Compound	Symmetry	Case	Method	Remark	Result
Y-Ti-Nb-Ir compound YTiNbIr2	I-4m2, No. 119	(1 0 0) surface, slab thickness = 6.5 Å	r²SCAN	-	density of states within about 0.2 eV of the Fermi level 1.006 states/eV per atom
Ag-In compound Ag2In	Pnma, No. 62	(0 1 0) surface, slab thickness = 8.4 Å	r2SCAN+D4	doubtful	density of states within about 0.2 eV of the Fermi level 0.284 states/eV per atom
titanium vanadium germanide (Ti4VGe3)	I4/mcm, No. 140	(1 0 1) surface, slab thickness = 11.1 Å	HSE12s	-	density of states within about 0.2 eV of the Fermi level 0.503 states/eV per atom
magnesium scandium copper germanide (Mg3Sc3CuGe2)	P-62m, No. 189	-	vdW-DF-C09	-	density of states within about 0.2 eV of the Fermi level 0.390 states/eV per atom
PuSbTe	P4/nmm, No. 129	-	HSE	-	density of states within about 0.2 eV of the Fermi level 0.178 states/eV per atom; spin polarisation near the Fermi level -3.96 %; largest spin moment on one atom 5.001 μB
Y-Cu-Al compound Y2CuAl3	Cm, No. 8	(0 1 0) surface, slab thickness = 11.1 Å	r²SCAN	doubtful	density of states within about 0.2 eV of the Fermi level 0.625 states/eV per atom
Hf-Ag-Cu-In compound HfAgCuIn	F-43m, No. 216	-	LDA	-	density of states within about 0.2 eV of the Fermi level 0.350 states/eV per atom; mean Fermi velocity 7.021 10⁵ m/s
titanium molybdenum ruthenium nitride (TiMo2RuN4)	P-3m1, No. 164	-	HSE	-	density of states within about 0.2 eV of the Fermi level 0.510 states/eV per atom
Ti8C3N2	C2/m	(110) surface, 5.1 Å film	LDA	-	density of states within about 0.2 eV of the Fermi level 1.211 states/eV per atom
lanthanum scandium nickel silicide (LaScNi2Si2)	P-3m1, No. 164	-	HISS	-	density of states within about 0.2 eV of the Fermi level 0.290 states/eV per atom
francium niobium bromide (Fr2NbBr6)	Fm-3m, No. 225	(1 1 0) surface, slab thickness = 11.4 Å	GGA-PBEsol	-	density of states within about 0.2 eV of the Fermi level 1.276 states/eV per atom
Ta2Nb4CN5	C2/m, No. 12	(1 0 0) surface, slab thickness = 16.9 Å	GGA-PBEsol	-	density of states within about 0.2 eV of the Fermi level 0.322 states/eV per atom
Ti-Nb compound Ti8Nb	I4/mmm, No. 139	(1 1 0) surface, slab thickness = 6.1 Å	r²SCAN	-	density of states within about 0.2 eV of the Fermi level 1.980 states/eV per atom
Ag3Cu2Al3	P3m1	(11-20) surface, 7.1 Å film	LDA	-	density of states within about 0.2 eV of the Fermi level 0.323 states/eV per atom
Co-Ni-Al compound CoNi2Al2	I4/mmm, No. 139	(0 0 1) surface, slab thickness = 21.5 Å	HSE	-	density of states within about 0.2 eV of the Fermi level 0.309 states/eV per atom
cobalt aluminum germanide (Co6Al5Ge)	Cmmm, No. 65	(0 1 0) surface, slab thickness = 12.0 Å	BEEF-vdW	-	density of states within about 0.2 eV of the Fermi level 0.530 states/eV per atom; largest spin moment on one atom 0.001 μB
strontium copper arsenide (SrCu2As2)	P4/nmm, No. 129	-	r²SCAN	-	density of states within about 0.2 eV of the Fermi level 0.341 states/eV per atom
Pt-Ag compound Pt3Ag	R-3m, No. 166	(11-20) surface, slab thickness = 4.1 Å	HISS	-	density of states within about 0.2 eV of the Fermi level 0.731 states/eV per atom
4H hexagonal elemental silver	-	(11-20) surface, slab thickness = 4.3 Å	r2SCAN+D3(BJ)	doubtful	density of states within about 0.2 eV of the Fermi level 0.447 states/eV per atom
vanadium silicide (V5Si)	Cmmm, No. 65	(0 1 0) surface, slab thickness = 18.3 Å	GGA-PBEsol	-	density of states within about 0.2 eV of the Fermi level 1.112 states/eV per atom
lanthanum phosphide (La3P2)	R-3m, No. 166	(11-20) surface, slab thickness = 4.1 Å	HSE	-	density of states within about 0.2 eV of the Fermi level 0.913 states/eV per atom
Mg2Rh	P-62m	(10-10) surface, 6.5 Å film	r²SCAN	-	density of states within about 0.2 eV of the Fermi level 0.406 states/eV per atom
Hf-Zr-Ga compound HfZrGa2	I4_1md, No. 109	-	r²SCAN	-	density of states within about 0.2 eV of the Fermi level 0.463 states/eV per atom; shear modulus (Hill average) 85.45 GPa; Young's modulus (Hill average) 209.6 GPa; elastic constant C11 212.8 GPa; elastic constant C12 91.76 GPa; elastic constant C13 64.21 GPa
VW3Cr4	P4/mmm	(110) surface, 8.4 Å film	GGA-PBEsol	-	density of states within about 0.2 eV of the Fermi level 0.914 states/eV per atom
rubidium silver nickel fluoride (Rb2AgNiF6)	Fm-3m, No. 225	(1 1 0) surface, slab thickness = 8.9 Å	GGA-PBEsol	-	density of states within about 0.2 eV of the Fermi level 0.114 states/eV per atom; spin polarisation near the Fermi level 95.18 %; largest spin moment on one atom 0.873 μB
Pt3Ni	R-3m	(11-20) surface, 6.8 Å film	HSE	doubtful	density of states within about 0.2 eV of the Fermi level 0.403 states/eV per atom
Ni3Ge	I4/mmm	(100) surface, 5.4 Å film	HISS	-	density of states within about 0.2 eV of the Fermi level 0.329 states/eV per atom
Nb-W-Mo compound NbWMo3	I4mm, No. 107	(1 0 0) surface, slab thickness = 11.1 Å	vdW-DF2	-	density of states within about 0.2 eV of the Fermi level 0.948 states/eV per atom
Ca2CuFeO3Se	P4/nmm, No. 129	(1 0 0) surface, slab thickness = 3.8 Å	HSE	-	density of states within about 0.2 eV of the Fermi level 0.163 states/eV per atom; spin polarisation near the Fermi level -76.45 %; largest spin moment on one atom 3.818 μB
TaWSi4	P4/mmm	(110) surface, 11.4 Å film	SOGGA	-	density of states within about 0.2 eV of the Fermi level 0.553 states/eV per atom
lanthanum cobalt nitride (La6Co2N)	C2/m, No. 12	(0 1 0) surface, slab thickness = 7.7 Å	BEEF-vdW	-	density of states within about 0.2 eV of the Fermi level 1.246 states/eV per atom
Au-Cu compound Au2Cu	Pnma, No. 62	(1 0 0) surface, slab thickness = 8.3 Å	GGA-PBEsol	-	density of states within about 0.2 eV of the Fermi level 0.344 states/eV per atom